Simulation summary

Q: What does r2SCAN+rVV10 give for Na3CePa2Te6 (No. 12)?
A: The volume is 32.2 A^3/atom.

Q: What does r2SCAN+U give for Ag3Cu4F12 (No. 12)?
A: The mean Bader effective charge QB of Ag is 0.97 e, the mean Bader effective charge QB of Cu is 1.45 e and the mean Bader effective charge QB of F is -0.73 e.

Q: What does DFT (r2SCAN) give for La8IrIn2 (C2/m)?
A: The electric field gradient Vzz at In is -6.15 ×10²¹ V/m², the ηQ(In) is 0.84, the absolute value of the nuclear quadrupole coupling constant of indium is 115 MHz and the highest NQR transition frequency for In is 18.0 MHz.

Q: What does hybrid DFT (HSE06) give for RbRuTeO6 (No. 149)?
A: The calculated minimum direct energy gap is 2.39 eV.

Q: What does r2SCAN+rVV10 give for SnCl4·2H2O (Pbcn)?
A: The hydrogen 1s occupation number per atom is 0.4, the DOS-weighted average of E − E_VBM over occupied H 1s states is -7.52 eV, the chlorine 3p occupation number per atom is 5.4 and the DOS-weighted average of E − E_VBM over occupied Cl 3p states is -1.38 eV.

Task: estimate the DFT (r2SCAN) result for CaMg5Sn6 (No. 12).
Answer: tin 5s occupation number per atom 1.8, tin 5s band centre (filled states only, Fermi level at zero) -7.20 eV, tin 5p occupation number per atom 3.4 and tin 5p band centre (filled states only, Fermi level at zero) -2.60 eV

Task: estimate the r2SCAN+rVV10 shifted to the HSE06 gap result for LaI2Br (No. 63).
Answer: energy at which direct absorption first reaches 1 per micrometre 3.70 eV, calculated offset of the absorption onset above the band gap 0.51 eV, energy at which direct absorption first reaches 10 per micrometre 3.84 eV, α_dir(589 nm) 0.00 per μm and maximum theoretical PV efficiency for a 0.5-micrometer-thick absorber (direct absorption only) 0.6 %

Q: What does r2SCAN+rVV10 give for CeHBrCl (No. 187)?
A: The NN Ce–H separation is 2.31 Å, the NN Ce–Cl separation is 2.90 Å and the NN Ce–Br separation is 3.03 Å.